DFT results

Calculations on RaCd<sub>2</sub>P<sub>2</sub> (P-3m1, #164) with PET-MAD-S 1.6 (machine-learned potential) yield a G<sub>Hill</sub> of 24.36 GPa, a VRH-averaged elastic modulus E of 62.77 GPa, a C<sub>11</sub> of 85.19 GPa, a C<sub>12</sub> of 30.72 GPa, a C<sub>13</sub> of 25.99 GPa and a C<sub>33</sub> of 112.0 GPa. Calculations on EuH<sub>2</sub>(010) (Pnma, #62) (film thickness 7.3 Å) with HSE06 yield an ionization potential (IP) of 2.56 eV.